Calculated properties

With r2SCAN molecular dynamics, we obtain for a recoiling W atom in WSe2 (2H polytype, bonded to 6 Se, 150-atom cell at 0 K, at r2SCAN+rVV10's lattice, kicked along [-1 0.52 0.48 0.11], 36° from pointing at a bonded neighbour, on a line that passes 0.9 Å from the W atom 3.2 Å ahead) (remark: not checked against measurements; from the kinematics of one head-on collision with a free atom) a threshold H ion energy for any lasting displacement damage of 2260 eV, a threshold He ion energy for any lasting displacement damage of 589 eV, a threshold B ion energy for any lasting displacement damage of 234 eV, a threshold F ion energy for any lasting displacement damage of 145 eV, a threshold Ar ion energy for any lasting displacement damage of 83.7 eV and a threshold As ion energy for any lasting displacement damage of 59.7 eV.
Calculations on a struck As lattice atom in ordered In0.5Ga0.5As (zinc blende with CuAu ordering, recoil atom bonded to 2 Ga and 2 In, 144-atom cell, T = 0 K, recoil along [0.53 -1 -0.79], 57° away from the closest nearest-neighbour bond direction, passing 1.5 Å from the In atom 4.7 Å ahead) with r2SCAN molecular dynamics (remark: not checked against measurements; from the kinematics of one head-on collision with a free atom) yield a threshold H ion energy for any lasting displacement damage of 218 eV, a threshold He ion energy for any lasting displacement damage of 59.2 eV, a threshold B ion energy for any lasting displacement damage of 25.9 eV, a threshold F ion energy for any lasting displacement damage of 17.7 eV, a threshold Ar ion energy for any lasting displacement damage of 12.6 eV and a threshold As ion energy for any lasting displacement damage of 11.4 eV.
With r2SCAN molecular dynamics, we obtain for a struck Al lattice atom in aluminum nitride (AlN) (P6_3mc, No. 186) (192-atom wurtzite supercell at 0 K, primary knock-on atom bound to 4 N, impulse approx. 3° from [000-1] and 69° from aiming at a bonded neighbour, launch line offset 0.2 Å from the N atom 3.1 Å ahead) (remark: not checked against measurements; from the kinematics of one head-on collision with a free atom) a threshold H ion energy for any lasting displacement damage of 735 eV, a threshold He ion energy for any lasting displacement damage of 227 eV, a threshold B ion energy for any lasting displacement damage of 125 eV, a threshold F ion energy for any lasting displacement damage of 105 eV, a threshold Ar ion energy for any lasting displacement damage of 106 eV and a threshold As ion energy for any lasting displacement damage of 131 eV.